DFT results

r2SCAN on r2SCAN+rVV10 geometries gives the reaction Si-C + NH3 → Si-NH2 + H-C of one molecule with one Si-C bond in amorphous SiBCN with 8% H (modelled as Si28B24N54C8H10) (mean over 3 typical bonds) (remark: the same calculation in r2SCAN+rVV10 missed its lab check on reaction energies; the glass is a bond-switching model; this glass's gap and easiest reactions may be those of defects; many such bonds gave no path; at some sites the attacked bond doesn't fully break) an overall reaction energy from the free gas molecule and guest-free glass to the product (negative if downhill) of 3.39 eV.

LAK with a full core hole on r2SCAN geometries gives an O atom (neighbours In at 2.01 Å (which has 5 O), Zn at 2.08 Å (4 O), In at 2.12 Å (6 O), In at 2.38 Å (6 O)) in amorphous ternary oxide containing indium and zinc in a mole ratio of 1 to 1 (defect-free, quenched sample 2, 1 eV broadening, energy scale calibrated to ZnO's measured peak) (remark: such values missed their lab check; a learned potential made the glass) an E_onset (O K-edge, σ = 0.25 Mb) of 531.02 eV, an O K-edge XAS centroid (528–548 eV) of 538.41 eV, a X-ray absorption peak energy Ep (O K edge, 1st of 3 peaks) of 533.2 eV, an O K-edge XAS peak position (peak 2 of 3) of 538.3 eV and an O K-edge XAS peak energy E_peak (3rd of 3) of 544.2 eV.

r2SCAN+rVV10 predicts that HfCl₄ adsorbate on non-crystalline Al₂O₃ with an areal density of 7.2 OH groups per nm² (coverage 0.90 per nm², intact) (remark: one small patch, and a learned potential made the glass; the surface is metastable, as it has a lower form; a bond of the surface opens) has a d_min(Cl_ads-Al_surf) of 2.37 Å, a d_min(Hf_ads-O_surf) of 2.19 Å, a minimum H-bond length, surface O-H···Cl (H···acceptor distance) of 2.20 Å and a largest Hf-Cl bond length change upon adsorption of 0.293 Å.

transition-state theory on optB88-vdW//r2SCAN+rVV10 gives the reaction Hf(NMe2)4 → Hf(NMe2)3* + NMe2* (Hf(NMe2)4 = tetrakis(dimethylamido)hafnium) at a full inhibitor layer of butylphosphonic acid (bound by BuPO3H2 → PC4H10O3* + ½ H2; 5.7 per nm²), less one molecule per cell, on bare ruthenium(0001) (1.57 nm² cell, gas at 10 Pa) (remark: not checked against measurements; a surface atom is drawn up, over an unknown barrier; from a constrained structure, not a true saddle; the final products' energy is unknown; the reference layer relaxed to a lower form; with estimated vibrations) a log10 of the net rate per site in s⁻¹ at 150 °C, ignoring competing reactions of -72.3, a log10 of the net rate per site in s⁻¹ at 250 °C, ignoring competing reactions of -59.7 and a log10 of the net rate per site in s⁻¹ at 350 °C, ignoring competing reactions of -51.2.

r2SCAN+rVV10 on rescaled r2SCAN geometries gives neutral V_{Os} in osmium (P6₃/mmc) (remark: not checked against measurements) a formation enthalpy of 3.50 eV.

r²SCAN predicts that cerium-doped wurtzite Zn₀.₆₇Mg₀.₃₃O (2.08% of the cation sites) with 2.08% compensating cation vacancies (stress-free, one quasi-random Zn30Mg16CeO48 cell, single domain) (remark: not checked against measurements) has an elastic constant C11 of 188 GPa, an elastic constant C12 of 107 GPa, an elastic constant C13 of 94 GPa, an elastic constant C33 of 187 GPa and an elastic constant C44 of 39 GPa.

ωB97M-V//ωB97X-D3(BJ) gives gaseous Ta(NMe2)⁺ (cation of: (dimethylamido)tantalum) (remark: a ground state's spin is unsure) a spin multiplicity of the ground state of 4.

r²SCAN gives Si migration by the vacancy mechanism in ZrN (Fm-3m) (on N's site, paired with a vacancy of N, rich limits set by the pure elements or spontaneous vacancies, ignoring other compounds) (remark: this method missed its lab check; diffusion in real samples may be far faster) a diffusion activation energy at the equilibrium vacancy concentration under Zr-rich conditions of 3.18 eV and a diffusion activation energy at the equilibrium vacancy concentration under N-rich conditions of 5.40 eV.

r2SCAN-D4//ωB97X-D3(BJ) predicts that the gas-phase ion-pair formation e⁻ + SiMe(OMe) → SiMe⁺ + OCH3⁻ + e⁻ (remark: not checked against measurements) has a thermochemical onset at 0 K of 10.25 eV.

rev-vdW-DF2//r2SCAN+rVV10 predicts that the reaction Ge2H6(g) → GeH3* + GeH3* (dissociative adsorption) at two bonded surface atoms (bare Ge and bare Ge) on otherwise H-covered Si(110) (1.25 nm² cell) (remark: r2SCAN+rVV10 missed its lab check on barriers) has an energy barrier measured from the adsorbed state of 0.74 eV, an energy of the transition state above the separated reactants of 0.33 eV and a maximum uphill energy along the reaction pathway, from any state to any later one of 0.74 eV.

ωB97M-V//r2SCAN+rVV10 predicts that the etch step *OH + *OH → *O + H2O(g) (H2O forming from OH and a neighbouring OH; once the site has reacted with 2 HCl) on bare anatase TiO2(101) (1.16 nm² cell) (remark: not checked against measurements) has a reaction energy of the product desorption step of 0.70 eV.

r2SCAN-D4//ωB97X-D3(BJ) predicts that the gas-phase dissociative ionization e⁻ + PdCl2(PMe3) → PdCl2⁺ + PMe3 + 2 e⁻ (remark: not checked against measurements) has a thermochemical onset at 0 K of 13.14 eV.

harmonic transition-state theory on rev-vdW-DF2 gives the reaction Ti(NH)I3* → Ti(NH)I2* + I* on N/Ti-terminated TiN(100) (remark: this method missed its lab check on barriers) a log10(k1/s⁻¹), forward step, T = 200 °C of 7.8, a log10(k1/s⁻¹), forward step, T = 300 °C of 8.7, a log10(k1/s⁻¹), forward step, T = 400 °C of 9.3 and a log10(k_rev/s⁻¹) at 300 °C, per site at unit coverages of 11.0.

HSE06 predicts that Bᵢ in zinc blende boron nitride (charge +2, spin 1/2, about C3v symmetry, nucleus: N with 4 B at 1.57 Å, 2.26 Å from the atom with the most spin) (remark: this charge is never the stable one) has a PAW-sphere p spin population of the atom of 0.003 electrons.

r²SCAN predicts that the Fᵢ-Sb_{Si} associate in c-silicon (charge 0, C3v symmetry, local vibrational mode: the only one, mainly a stretch of Si-F) has a harm. freq. of 529 cm^-1, a harmonic frequency calculated in the 64-atom host supercell with one k-point of 535 cm^-1 and a wavenumber ν̃ in the harmonic approximation (Si-30 replacing one Si-28 atom 1.75 Å away from the defect's F) of 525 cm^-1.

HSE06 gives missing O atom with 2 H atoms added, near the boundary of amorphous Al₂O₃ on amorphous InGaZn₄O₇ (0.2 Å into the amorphous InGaZn4O7 from interface 2) (remark: one site in one model; shallow levels aren't counted; the passivant doesn't stay bonded at the defect; includes a wider rearrangement of the stack) a q(EF = E_VBM), a-InGaZn₄O₇ of 4 e and an equilibrium defect charge in the n-type limit, EF = EC of amorphous InGaZn₄O₇ of 2 e.